First-principles data

Task: estimate the DFT (PBEsol) result for the band of the O-H stretch of OH bonded to Si (one mode per cell) at the reacting site before the step O-SiMe3* + SiH2Cl2 → O-SiH2Cl* + SiMe3Cl (earlier: SiMe3(NMe2) binds at O-H and loses NMe2 as HNMe2) on α-cristobalite SiO2(101) with 4.9 single silanols per nm² (1.6 nm² cell) (remark: not checked against measurements; rough, from few k-points).
Answer: IR band intensity per simulation cell (sum over both field directions parallel to the surface) 250 km/mol